Simulation summary

Crystal; Symmetry; Theory; Remark; Formation energy [eV atom⁻¹]; experiment
monoclinic Co4Ni3Ir; P2/m; SCAN+rVV10; doubtful: it includes the strain energy of another functional's geometry; 0.0; -
rhombohedral In4Al3NAs6; R3m; PET-OMat-S (machine-learned potential); -; -0.2; -
orthorhombic PbAl2HfO6; Amm2; HSE06; -; -2.8; -
tetragonal TiHfCN; P4/mmm; optB88-vdW; -; -1.6; -
Ge5Se5S; Cm; WC; doubtful: it includes the strain energy of another functional's geometry; -0.2; -
triclinic KAuS2O8; P-1; HSE06; doubtful: it includes the strain energy of another functional's geometry; -1.3; -
tetragonal Sc2CS; P-4m2; RPA@r2SCAN; -; -1.1; -
CsCl-type lanthanum bismuthide; -; r²SCAN; -; -1.0; LaBi (NaCl type, Fm-3m): formation enthalpy -53 kcal/mol
triclinic Eu6FeCoC8; P-1; PET-OMat-S (machine-learned potential); -; -0.1; -
hexagonal Hf2RuAl3; P6_3/mmc; LDA; doubtful: it includes the strain energy of another functional's geometry; -0.6; -
In3AlP2As2; P3m1; LAK; -; -0.5; -
orthorhombic RuP4 (ruthenium tetraphosphide); C222_1; r2SCAN+rVV10; -; -0.5; -
monoclinic Y4SnGeSe2; P2/m; PET-OMAD-S (machine-learned potential); -; -1.4; -
tetragonal Ti5Te4; I4/m; r²SCAN; doubtful: it includes the strain energy of another functional's geometry; -0.8; -
trigonal Au5Ag4Bi; P3m1; HSE06; -; 0.1; -
Sc5PtAg4; P4/mmm; optB86b-vdW; doubtful: it includes the strain energy of another functional's geometry; -0.5; -
tetragonal TiWN; P4/nmm; rVV10; -; -1.0; -
monoclinic RbLi3Ga4H4; Pm; LDA; doubtful: it includes the strain energy of another functional's geometry; -0.2; -
tetragonal BaPtN; P4_2/mmc; LDA; -; -1.0; -
tetragonal CaMgFeGa2; P4/mmm; PET-OMat-S (machine-learned potential); not the ground state; -0.2; -
rhombohedral Pb3Zn2STe4; R3m; AM05; doubtful: it includes the strain energy of another functional's geometry; -0.2; -
orthorhombic MgCu2O3; Cmmm; r²SCAN; -; -1.2; -
cubic Cr4AgZnS8; F-43m; r²SCAN; -; -0.9; -
BeMgO2; I-42d; HSE06; -; -2.7; -